Simulation summary

| crystal | space group | system | functional | remark | result |
|---|---|---|---|---|---|
| amorphous TaB$_{2}$ | - | non-spin-polarized DFT | DFT (r2SCAN) | not checked against measurements; a learned potential made the glass | density 11.28 g/cm³; density of states at the Fermi level 0.24 states/(eV atom) |
| wurtzite AlN with Ca on 12.5% of the cation sites and Ti on 12.5% of the cation sites | - | stress-free, one quasi-random Al36Ca6Ti6N48 cell | r2SCAN+rVV10 | - | density 3.314 g/cm³; effective polar phonon frequency perpendicular to the c axis 596 1/cm; effective frequency of polar phonons polarized along c 535 1/cm |
| ZrO$_{2}$ in the tetragonal P42/nmc phase with 3.12% lutetium and 3.12% niobium substitution on the cation sublattice | - | fully relaxed Zr$_{30}$LuNbO$_{64}$ supercell, one special quasi-random structure | r2SCAN+rVV10 | - | density 6.217 g/cm³; effective infrared-active mode frequency 210 1/cm |
| cubic ZrN | Fm-3m | randomly distributed substitutional O on N sites, 5.8 defects per 100 lattice sites, i.e. 12% of the N sublattice | DFT-PBEsol | - | density 7.41 g/cm³; volume change relative to the perfect crystal with the same number of lattice sites (uncertainty at least 0.5 percentage points) 0.0 % |
| Hf$_{0.5}$Zr$_{0.5}$O$_{2}$:Mg (Pca2₁, 3.12% cation-site substitution, 1.56% of O sites vacant for charge balance) | - | (001) film, in-plane biaxial strain -1%, a single quasi-random Zr$_{16}$Hf$_{15}$MgO$_{63}$ configuration | r2SCAN+rVV10 | - | density 8.117 g/cm³; effective infrared-active mode frequency 315 1/cm |
| 3.12 cat.% Ge-doped tetragonal ZrO$_{2}$ (P42/nmc) with 3.12% uncompensated O vacancies per O site | - | fully relaxed Zr$_{31}$GeO$_{62}$ supercell, one special quasi-random structure | r2SCAN+rVV10 | - | density 6.025 g/cm³; effective infrared-active mode frequency 221 1/cm |
| zinc- and titanium-codoped wurtzite GaN, with 12.5% and 12.5% of cation sites occupied, respectively | - | fully relaxed Ga$_{36}$Zn$_{6}$Ti$_{6}$N$_{48}$ supercell, one special quasi-random structure | r2SCAN+rVV10 | - | density 5.806 g/cm³; effective polar phonon frequency perpendicular to the c axis 535 1/cm; effective frequency of polar phonons polarized along c 493 1/cm |
| vacancy-compensated Mn-doped HfO$_{2}$ (monoclinic, P21/c) with 3.12% Mn on cation sites and 1.56% vacancies on O sites | - | fully relaxed Hf$_{31}$MnO$_{63}$ supercell, one special quasi-random structure | r2SCAN+rVV10 | - | density 9.988 g/cm³; effective infrared-active mode frequency 345 1/cm |